Computed values

| compound | symmetry | method | CIELAB lightness L* | CIE 1976 a* coordinate | b* value | C*ab |
|---|---|---|---|---|---|---|
| tetragonal Rh4Sn2Sr | P42/mnm | DFT (r2SCAN) | 81 | 0.00 | -1 | 1 |
| hexagonal AgCu2Pd6 | P-6m2 | DFT (r2SCAN) | 83 | 1 | 3 | 3 |
| tetragonal AuCRuSc2 | P4/mmm | DFT (r2SCAN) | 74 | 2 | 4 | 5 |
| rhombohedral P2Te4Ti5 | R-3m | r2SCAN+rVV10 | 74 | 0.00 | 1 | 1 |
| orthorhombic GaMg6Sn2 | Immm | DFT (r2SCAN) | 77 | -2 | -16 | 16 |
| tetragonal CaEuPb2 | P4/mmm | DFT (r2SCAN) | 78 | 5 | 10 | 11 |
| rhombohedral As3PS4Sc8 | R-3m | DFT (r2SCAN) | 59 | -2 | -5 | 6 |
| TaAg2Au8 | Immm | DFT (r2SCAN) | 83 | -1 | 0.00 | 1 |